Computed values

With DFT-PBEsol, we obtain for trigonal Ba₂TiVS₆ (space group P3̄m1) (+2.25% (0001) biaxial strain) an average in-plane stress (tensile positive) of 2.384 GPa. With DFT (LDA), we obtain for tetragonal Pb₂NbTiO₆ (space group P4/mmm) (+3.6% (110) biaxial strain) an average in-plane stress (tensile positive) of 9.921 GPa. With DFT-PBEsol, we obtain for orthorhombic K₂TaVO₆ (space group Amm2) (under biaxial strain of -2.25% in the (001) plane, other dimensions fixed) an average in-plane stress (tensile positive) of -9.229 GPa. Calculations on orthorhombic Ge₃Si₃N₈ (space group Imm2) (under biaxial strain of +3% in the (001) plane, other dimensions fixed) with DFT-r2SCAN yield an average in-plane stress (tensile positive) of 17.17 GPa. With DFT-PBE, we obtain for CaMnSe3 (space group I4/m) (+1.5% biaxial strain in the (110) plane, other dimensions held) (remark: not the ground state; doubtful: the cell may not be fully relaxed) an average in-plane stress (tensile positive) of 1.862 GPa. Calculations on monoclinic Ge₄ScBi₃Te₁₀ (space group Pm) (-0.75% (001) biaxial strain) with DFT-PBEsol yield an average in-plane stress (tensile positive) of -0.838 GPa. Calculations on monoclinic TiSiO₄ (space group P2) (under biaxial strain of +3% in the (010) plane, other dimensions fixed) with DFT-PBE yield an average in-plane stress (tensile positive) of 4.907 GPa. With DFT (LDA), we obtain for monoclinic GeSi₂N₄ (space group Pm) (-2.4% (100) biaxial strain) an average in-plane stress (tensile positive) of -10.86 GPa. With DFT-PBEsol, we obtain for rhombohedral CdZnTe₂ (space group R3m) (under biaxial strain of -4.5% in the (0001) plane, other dimensions fixed) an average in-plane stress (tensile positive) of -5.736 GPa. With DFT-PBE, we obtain for rhombohedral ScGaO₃ (space group R32) (under biaxial strain of +2% in the (0001) plane, other dimensions fixed) an average in-plane stress (tensile positive) of 8.408 GPa. Calculations on tetragonal PbTiO₃ (+3% (001) biaxial strain) with DFT-PBEsol (remark: doubtful) yield an average in-plane stress (tensile positive) of 6.064 GPa. With PBE+D3(BJ), we obtain for rhombohedral PbSiAs₂ (space group R3m) (-1.5% (0001) biaxial strain) an average in-plane stress (tensile positive) of -0.043 GPa.